DFT results

Within DFT-r2SCAN, Al2 Cu1 Sr1 in Cmcm is found to have a closest Cu–Al contact distance of 2.49 Å and a closest Sr–Cu contact distance of 3.20 Å.

Within r2SCAN+U, Fr1 K2 O4 V1 in I-42m is found to have a closest V–O contact distance of 1.72 Å, a closest K–O contact distance of 2.63 Å and a closest Fr–O contact distance of 3.28 Å.

Within r2SCAN+rVV10, ordered Sr3BiSb0.5P0.5 in P21/c is found to have a closest Sr–P contact distance of 2.99 Å, a closest Sr–Sb contact distance of 3.20 Å and a closest Sr–Bi contact distance of 3.35 Å.

Ag1 Cu1 Y2 in P4/mmm was studied in DFT-r2SCAN, where its closest Y–Cu contact distance equals 3.01 Å and its closest Y–Ag contact distance equals 3.13 Å.